Calculated properties

| Crystal | Space group | Case | Theory | Remark | Result |
|---|---|---|---|---|---|
| HfO2 | Pca21 | Mg on Hf's site next to a vacancy of O | HSE06 | the host may rearrange around Mg_Hf–v_O(+2); the host may rearrange around Mg_Hf(0) | binding energy (isolated defects minus complex) for Mg_Hf^{0} + V_O^{+2} ⇌ (Mg_Hf-V_O)^{+2} 1.59 eV |
| PtVO4 | I41md | (110) facet, terminated by 2 O over PtV, from the bulk band edges | r2SCAN | - | conduction band minimum below the vacuum level 5.8 eV |